Computed values

Task: estimate the GGA-PBE result for the (11-20) surface of ordered GaAs0.5Sb0.5 (P3m1, No. 156) (10.6 Å film).
Answer: electron affinity 4.08 eV

Q: What does r²SCAN give for the (010) surface of GeZrO4 (Cmmm) (10.0 Å film)?
A: The electron affinity is 5.99 eV.

Task: estimate the PBEsol+D3(BJ) result for a sheet of In8Te2Se5S (Pm, No. 6) (1 layer).
Answer: electron affinity 4.30 eV

Task: estimate the LDA result for the (0001) surface of alpha-quartz germania (9.6 Å film).
Answer: electron affinity 5.23 eV

Task: estimate the HSE06 result for a neutral Se-on-S antisite (6-fold site) in a sheet of Sc4S3Se3 (20-atom cell).
Answer: electron affinity 4.60 eV

Q: What does HSE03 give for a sheet of Al2SeS (R3m) (1 layer)?
A: The electron affinity is 3.82 eV.

Task: estimate the HSE06@PBE result for a sheet of Sn2ZrS6 (C2/m, No. 12) (1 layer).
Answer: electron affinity 5.30 eV

Task: estimate the r²SCAN result for a sheet of BiSb3Te6 (Cm) (3 layers) (remark: doubtful).
Answer: electron affinity 4.25 eV

Q: What does GGA-PBEsol give for the (11-20) surface of Cd2Pb3S3Te2 (R3m, No. 160) (6.3 Å film)?
A: The electron affinity is 4.29 eV.

Q: What does GGA-PBEsol give for the (001) surface of ZnSnO3 (zinc metastannate) (C2/m, No. 12) (11.8 Å film)?
A: The electron affinity is 6.13 eV.

Q: What does GGA-PBE give for a sheet of GaS (gallium(II) sulfide)?
A: The electron affinity is 3.82 eV.

Task: estimate the GGA-PBE result for the (100) surface of GaIn2As2Sb (Imm2, No. 44) (8.8 Å film).
Answer: electron affinity 3.98 eV

Q: What does GGA-PBE give for the (001) surface of wulfenite (lead molybdate) (12.3 Å film)?
A: The electron affinity is 4.40 eV.

Q: What does rSCAN give for the (110) surface of zincblende Si0.5Ge0.5 (7.8 Å film, hydrogen-capped)?
A: The electron affinity is 3.29 eV.

Task: estimate the MS2 result for a sheet of MoSeTe (R3m) (3 layers) (remark: doubtful).
Answer: electron affinity 5.53 eV

Q: What does HSE06@PBE give for a sheet of Sn2SiGeSe8?
A: The electron affinity is 5.59 eV.

Q: What does GGA-PBE give for the (11-20) surface of Ga2NP (R3m, No. 160) (7.1 Å film)?
A: The electron affinity is 4.35 eV.

Q: What does HSE06@PBE give for the (110) surface of SnHfO4 (I4_1md, No. 109) (7.2 Å film)?
A: The electron affinity is 4.96 eV.

Task: estimate the HSE06 result for the (110) surface of zincblende mercury selenide (F-43m, No. 216) (4.3 Å film).
Answer: electron affinity 3.93 eV

Q: What does SCAN give for the (11-20) surface of alpha-germanium telluride (12.5 Å film)?
A: The electron affinity is 4.18 eV.
Experimentally, GeTe (R3m) has an electron affinity of 4.2 eV (2e+20 carriers per cm³, from Al-Al2O3-GeTe junction, tunnelling).

Task: estimate the GGA-PBE result for a sheet of ordered Mg0.5Cd0.5I2.
Answer: electron affinity 4.08 eV

Task: estimate the GGA-PBE result for the (110) surface of cubic indium nitride (5.3 Å film).
Answer: electron affinity 4.57 eV
In experiments on InN (P63mc), the electron affinity is 5.7 eV.

Q: What does HSE06@PBE give for the (101) surface of tetragonal thallium indium ditelluride (I4/mcm, No. 140) (10.9 Å film)?
A: The electron affinity is 3.81 eV.

Task: estimate the GGA-PBE result for the (001) surface of ordered Ge0.5Si0.5O2 (P2_1/c, No. 14) (7.1 Å film).
Answer: electron affinity 4.18 eV